DFT results

crystal  system  functional  remark  decadic logarithm of the rate of uptake on Cl-terminated Si normalised to that on SiO₂ (150 °C)
Cl-passivated Si(100)-2×1 surface (one Cl per dimer atom) relative to amorphous SiO₂ with 4.1 OH groups per nm²  initial uptake of tricarbonyl(trimethylenemethane)ruthenium with no inhibitor, precursor gas at 10 Pa  transition-state theory on r²SCAN+rVV10 (no better than guessing on published processes)  this method missed its lab check on sticking probabilities; first steps on ideal surfaces, not a film's selectivity; one patch of a glass that a learned potential made; the reference surface relaxed to a lower form; the slab has a lower form; this approach missed its lab check on selectivity  -14.2